First-principles data

crystal & system & functional & remark & result \\
\hline
α-cristobalite SiO2(101) with 4.9 single silanols per nm² & reaction Sn-O-H* + GaMe3 → Sn-O-GaMe2* + CH4 (next cycle's ligand exchange; following O-H* + SnCl4 → O-SnCl3* + HCl and then O-SnCl3* + H2O → O-SnCl2(OH)* + HCl and then O-SnCl2(OH)* + H2O → O-SnCl(OH)2* + HCl and then O-SnCl(OH)2* + H2O → O-Sn(OH)3* + HCl; the grafted Sn is bonded to one O and one OH of the surface), 1.63 nm² cell & RPBE//r2SCAN+rVV10 & not checked against measurements; the starting surface has a lower form & adsorption energy E$_{ads}$ of the reactant (negative = exothermic) 0.11 eV; energy of the separated products relative to the separated reactants -1.07 eV; relative energy of the adsorbed product state before desorption (separated reactants = 0) -0.83 eV; volatile by-product desorption energy -0.23 eV \\
clean (110) surface of InP & etch step COF2(g) → COF (on 1 P) + F (on 1 In) (COF2 breaking its C-F bond), 1.47 nm² supercell & r2SCAN+rVV10 & not checked against measurements; the adsorbed state is a chemically bound adduct; the path starts from an adduct & E$_{ads}$ before reaction (negative = bound) -0.72 eV \\
(100) silicon with a 2×1 dimer reconstruction and every dimer atom singly Cl-terminated & etch step Cl2(g) → Cl (on the site's neighbour Si) + Cl (on the site's own Si), with the surface's Si-Si parted (the first reaction of Cl2 near the Si-Si back bond of (*O)(*Si)(*SiCl)SiCl; O inserted in one of its back bonds), cell area 1.18 nm² & RPBE//r2SCAN+rVV10 & not checked against measurements & adsorption energy E$_{ads}$ before reaction (negative = exothermic) 0.12 eV; energy change on forming the product from the separated reactants -0.78 eV \\
H/Ge(001)-(2×1), H-covered everywhere but the reaction site & reaction GeH3SiH3(g) → GeH2SiH3* + H* (dissociative adsorption) at the two atoms of one dimer (bare Ge and bare Ge), 2.56 nm² supercell & RPBE//r2SCAN+rVV10 & not checked against measurements & E$_{ads}$ before reaction (negative = bound) 0.24 eV; E(product) − E(separated reactants) -0.98 eV \\
NH-terminated TiN(111) with NH at every N site of the next layer & reaction N-TiF3* + NH3 → N-TiF2(NH2)* + HF (co-reactant's ligand exchange; following N-H* + TiF4 → N-TiF3* + HF; the grafted Ti is bonded to one N of the surface), 0.93 nm² supercell & rev-vdW-DF2//r2SCAN+rVV10 & not checked against measurements & E$_{ads}$ before reaction (negative = bound) -0.42 eV; overall reaction energy, from separated reactants to separated products 1.26 eV; energy change from separated reactants to products still adsorbed on the surface 0.64 eV; energy of desorption of the gaseous product 0.62 eV \\
bare Cu(110) & etch step CH3F(g) → CH3 (on 2 Cu) + F (on 2 Cu) (CH3F breaking its C-F bond), 1.08 nm² cell & r2SCAN+rVV10 & not checked against measurements & E$_{ads}$ before reaction (negative = bound) -0.35 eV; energy of the product relative to the separated reactants -1.35 eV; reaction energy ΔE for the same dissociation step (most stable product found relative to the isolated reactants, possibly bonded differently than in the equation) -1.59 eV \\
adsorbate-free GaAs(110) & reaction AlMe3 → AlMe2* + Me* (dissociative adsorption), 1.35 nm² supercell & r2SCAN+rVV10 & not checked against measurements & E$_{ads}$ before reaction (negative = bound) -1.24 eV; E(product) − E(separated reactants) -1.32 eV; energy of the product at the best site found, relative to the separated reactants -1.42 eV \\
($\bar{1}$11) surface of monoclinic HfO$_2$, hydroxylated with 2.3 terminal and 2.3 bridging OH per nm² & reaction O-H* + BH3 → O-BH2* + H2 (first ligand exchange), cell area 1.31 nm² & RPBE//r2SCAN+rVV10 & not checked against measurements & adsorption energy E$_{ads}$ of the reactant (negative = exothermic) -1.22 eV \\
uncovered (110) surface of TiO$_2$ in the rutile structure & etch step *TiCl + HCl(g) → *TiCl-Cl + H (on 1 O) (HCl splitting its H-Cl bond; once the site has reacted with 1 HCl), 1.15 nm² supercell & r2SCAN+rVV10 & not checked against measurements; sensitive to the slab's thickness & E$_{ads}$ before reaction (negative = bound) -0.70 eV \\
β-Si3N4(0001) with 6.0 OH and 6.0 NH per nm² & etch step (*N)SiF3 + HF(g) → *NH + SiF4(g) (HF breaking the last Si-N back bond, with a neighbouring group of the surface as the proton's relay; once the site has reacted with 2 HF), 1.50 nm² cell & rev-vdW-DF2//r2SCAN+rVV10 & not checked against measurements; the surface is metastable, as it has a lower form & adsorption energy E$_{ads}$ before reaction (negative = exothermic) -0.61 eV; energy of the separated products relative to the separated reactants -0.51 eV; energy of reaction for the most favourable site examined, with reactants and products at infinite separation -0.70 eV; relative energy of the adsorbed product state (separated reactants = 0) -0.84 eV \\
H/Ge(001)-(2×1), H-covered everywhere but the reaction site & reaction H2O(g) → OH* + H* (dissociative adsorption; OH goes to the Sn atom and H to the Ge atom) at the two atoms of one dimer (bare Ge and bare Sn), 2.56 nm² supercell & HSE06-D3(BJ)//r2SCAN+rVV10 & not checked against measurements & E$_{ads}$ before reaction (negative = bound) -0.54 eV; E(product) − E(separated reactants) -0.89 eV \\
β-Ga$_2$O$_3$(010) slab with a fluorinated surface holding 11.6 F per nm² & ligand transfer F* + Htfac → tfac* + HF (tfac = trifluoroacetylacetonate), which hands tfac to a top Ga atom (originally bonded to 3 F and 2 O), 1.37 nm² supercell & RPBE//r2SCAN+rVV10 & not checked against measurements; the surface is metastable, as it has a lower form & E$_{ads}$ before reaction (negative = bound) -0.14 eV; net reaction energy including product desorption, relative to the separated reactants 0.38 eV; ΔE (separated reactants → separated products, most stable surface structure found) 0.31 eV \\
ZrF$_4$ in amorphous form & ligand transfer F* + SiHCl(CH3)2 → Cl* + SiHF(CH3)2, which hands Cl to a top Zr atom (originally bonded to 6 F), 1.39 nm² supercell & r2SCAN+rVV10 & not checked against measurements; one site of one small amorphous model & E$_{ads}$ before reaction (negative = bound) -0.73 eV; net reaction energy including product desorption, relative to the separated reactants -0.14 eV; reaction energy with products still adsorbed, relative to the separated reactants -0.88 eV; ΔE$_{des}$ of the gaseous product 0.75 eV \\
clean Ge(001)-2×1 & reaction GeH4(g) → GeH3* + H* (dissociative adsorption; GeH3 goes to the B atom and H to the Ge atom) at the two atoms of one dimer (bare Ge and bare B), 2.56 nm² cell & rev-vdW-DF2//r2SCAN+rVV10 & not checked against measurements & E$_{ads}$ before reaction (negative = bound) -0.30 eV; energy of the product at the best site found, relative to the separated reactants -1.64 eV \\
CdF$_2$ (111) surface & ligand transfer F* + BCl3 → Cl* + BFCl2, which hands Cl to a top Cd atom (originally bonded to 7 F), 1.50 nm² supercell & r2SCAN+rVV10 & not checked against measurements & E$_{ads}$ before reaction (negative = bound) -1.62 eV; net reaction energy including product desorption, relative to the separated reactants -1.37 eV; reaction energy with products still adsorbed, relative to the separated reactants -1.70 eV; ΔE$_{des}$ of the gaseous product 0.33 eV \\
Si$_{0.5}$Ge$_{0.5}$(100)-(2×1):H (one H per dimer atom) & etch step H2O2(g) → H2O (near the surface, with no covalent bond to it) + O (on a further Ge and its neighbour Si), with the surface's Ge-Si parted (the first reaction of H2O2 near the Si-Si back bond of (*GeH)(*Si)2SiH), near the site: one Si that starts bonded to Si at 2.35, Ge at 2.38, Ge at 2.40 and Ge at 2.41 Å, 1.22 nm² cell & RPBE//r2SCAN+rVV10 & not checked against measurements; one random arrangement of the alloy & adsorption energy E$_{ads}$ before reaction (negative = exothermic) 0.11 eV; energy change on forming the product from the separated reactants -1.90 eV \\
hydroxylated (0001) surface of wurtzite-type ZnO, bearing 5.6 bridging OH groups per square nanometre & reaction O-SnBr3* + H2O → O-SnBr2(OH)* + HBr (co-reactant's ligand exchange; following O-H* + SnBr4 → O-SnBr3* + HBr; the grafted Sn is bonded to one O and one OH of the surface), 1.08 nm² supercell & rev-vdW-DF2//r2SCAN+rVV10 & not checked against measurements; the polar slab has an unscreened field; the reference surface relaxed to a lower form & E$_{ads}$ before reaction (negative = bound) -1.23 eV \\